Simulation summary

bare (111) slab of bixbyite-phase In2O3, surface In atom (bonded to 5 O, and to N of the adsorbate; 1.0 Å below the adsorbate-free surface's top heavy atom; one of 2 alike) beside intact adsorbed HfCp(NMe2)3, adsorbate coverage of 0.56 per nm²; PBEsol ΔSCF on r2SCAN+rVV10 geometries (remark: its lab check passed, but had no case like this; at best metastable, as a reacted form is lower); ΔEB(In 3d5/2) relative to the substrate line 0.08 eV
clean InP(110) surface, surface In atom (bonded to 3 P, and to O of the adsorbate; 0.5 Å below the adsorbate-free surface's top heavy atom) beside intact adsorbed H2O2, adsorbate coverage of 0.68 per nm²; HSE06 ΔSCF on r2SCAN+rVV10 geometries (remark: its lab check passed, but had no case like this; at best metastable, as a reacted form is lower); ΔEB(In 3d5/2) relative to the substrate line 0.16 eV